DFT results

When an isolated neutral Cu–Ir atom pair (spin-polarized (unrestricted), lowest state found) is calculated with scalar-relativistic CCSD(T) (remark: unlike r2SCAN's), the number of excess majority-spin electrons at a distance of 1.6 Å is 0.00. We ran scalar-relativistic Hartree-Fock on an isolated neutral Ar–Ti atom pair (spin-polarized (unrestricted), lowest state found) (remark: unlike r2SCAN's) and found that its number of excess majority-spin electrons at a distance of 0.25 Å is 2, its number of excess majority-spin electrons at a distance of 0.3 Å is 2, its number of excess majority-spin electrons at a distance of 0.35 Å is 2, its number of excess majority-spin electrons at a distance of 1 Å is 6, its number of excess majority-spin electrons at a distance of 1.8 Å is 2 and its number of excess majority-spin electrons at a distance of 2 Å is 2. When an isolated neutral Ru–Pb atom pair (spin-polarized (unrestricted), lowest state found) is calculated with scalar-relativistic MP2 (remark: unlike r2SCAN's), the number of excess majority-spin electrons at a distance of 0.5 Å is 2, the number of excess majority-spin electrons at a distance of 1 Å is 0.00, the number of excess majority-spin electrons at a distance of 1.1 Å is 0.00, the number of excess majority-spin electrons at a distance of 1.2 Å is 0.00, the number of excess majority-spin electrons at a distance of 1.6 Å is 2 and the number of excess majority-spin electrons at a distance of 1.8 Å is 0.00. We ran scalar-relativistic r²SCAN on an isolated neutral Rb–Au atom pair (spin-polarized (unrestricted), lowest state found) (remark: spin-contaminated, so the true ground state's may differ) and found that its number of excess majority-spin electrons at a distance of 0.45 Å is 0.00. When an isolated pair of neutral P and Os atoms (lowest electronic state found, spin-unrestricted) is calculated with scalar-relativistic r²SCAN, the number of excess majority-spin electrons at a distance of 1.2 Å is 1, the number of excess majority-spin electrons at a distance of 1.3 Å is 1, the number of excess majority-spin electrons at a distance of 1.4 Å is 1, the number of excess majority-spin electrons at a distance of 1.5 Å is 1, the number of excess majority-spin electrons at a distance of 1.6 Å is 1 and the number of excess majority-spin electrons at a distance of 1.8 Å is 1. When an isolated neutral Te–Hg atom pair (spin-polarized (unrestricted), lowest state found) is calculated with scalar-relativistic Hartree-Fock (remark: unlike r2SCAN's), the number of excess majority-spin electrons at a distance of 0.6 Å is 6, the number of excess majority-spin electrons at a distance of 0.7 Å is 2 and the number of excess majority-spin electrons at a distance of 2.4 Å is 2. We ran scalar-relativistic LDA on an isolated neutral C–Mo atom pair (spin-polarized (unrestricted), lowest state found) (remark: unlike r2SCAN's) and found that its number of excess majority-spin electrons at a distance of 0.7 Å is 0.00. We ran scalar-relativistic Hartree-Fock on an isolated neutral V–Zn atom pair (spin-polarized (unrestricted), lowest state found) (remark: unlike r2SCAN's) and found that its number of excess majority-spin electrons at a distance of 0.5 Å is 5, its number of excess majority-spin electrons at a distance of 0.6 Å is 5 and its number of excess majority-spin electrons at a distance of 1 Å is 5. We ran scalar-relativistic MP2 on an isolated pair of neutral Mg and Pd atoms (lowest electronic state found, spin-unrestricted) (remark: unlike r2SCAN's) and found that its number of excess majority-spin electrons at a distance of 0.45 Å is 0.00. When an isolated neutral Xe–Ta atom pair (spin-polarized (unrestricted), lowest state found) is calculated with scalar-relativistic r²SCAN, the number of excess majority-spin electrons at a distance of 0.4 Å is 1, the number of excess majority-spin electrons at a distance of 0.45 Å is 1, the number of excess majority-spin electrons at a distance of 0.6 Å is 1, the number of excess majority-spin electrons at a distance of 0.7 Å is 1, the number of excess majority-spin electrons at a distance of 0.8 Å is 1 and the number of excess majority-spin electrons at a distance of 0.9 Å is 1. When an isolated neutral O–Mo atom pair (spin-polarized (unrestricted), lowest state found) is calculated with scalar-relativistic LDA (remark: unlike r2SCAN's), the number of excess majority-spin electrons at a distance of 0.15 Å is 0.00, the number of excess majority-spin electrons at a distance of 0.8 Å is 0.00 and the number of excess majority-spin electrons at a distance of 1.5 Å is 2.